Calculated properties

Within r2SCAN, Li<sub>2</sub>BaAg (space group P4/nmm) is found to have a cell volume per atom of 30.5 A^3/atom.
LiPSO6 (space group P1) was studied in r2SCAN, where its density ρ equals 2.40 g/cm3, its E<sub>compound</sub> − E<sub>competing</sub> phases equals 60 meV atom⁻¹ and its energy of cohesion equals 4.62 eV atom⁻¹.
Within r2SCAN+U, CrTiCl6 (space group R3) is found to have a density ρ of 2.62 g/cm3 and an E<sub>compound</sub> − E<sub>competing</sub> phases of 3 meV atom⁻¹.
Cs<sub>3</sub>Fe<sub>2</sub>Te<sub>4</sub>F (space group Imm2) was studied in r2SCAN+rVV10, where its cell volume per atom equals 34.8 A^3/atom.
KCa3OsO6 (space group R-3c) was studied in r2SCAN, where its ΔH<sub>f</sub> equals -2.37 eV atom⁻¹.
Within r2SCAN, Ba<sub>2</sub>FeRuO<sub>6</sub> (space group Fm-3m) is found to have a max. atomic moment of 3.79 μB, a magnetic polarization J of 0.00 T and a lowest energy among non-FM spin configurations, referenced to FM of -83 meV per magnetic atom.
Cs<sub>2</sub>SrCeI<sub>6</sub> (space group C2/m) was studied in r2SCAN+U, where its ΔH<sub>f</sub> equals -1.74 eV atom⁻¹.
Within r2SCAN+rVV10, AuIn<sub>2</sub>SnP<sub>3</sub> (space group P3m1) is found to have a cell volume per atom of 26.6 A^3/atom.
NdMg<sub>2</sub>Si<sub>2</sub> (space group P4/mmm) was studied in PBE (remark: 4f moments left out), where its net spin moment equals 0.00 μB/atom.
LiSrTe2 (space group P4/nmm) was studied in PBE, where its density ρ equals 4.88 g/cm3, its E<sub>compound</sub> − E<sub>competing</sub> phases equals 76 meV atom⁻¹, its energy of cohesion equals 3.20 eV atom⁻¹ and its density of states at the Fermi energy equals 0.13 per eV per atom.
LaNi2Si2 (space group I4/mmm) was studied in r2SCAN, where its G-modulus equals 64 GPa and its elastic modulus equals 164 GPa.
LN-type ZnSnO<sub>3</sub> was studied in r2SCANh, where its calculated E<sub>g</sub> equals 3.01 eV. In experiments on it, the band gap is 3.4 eV.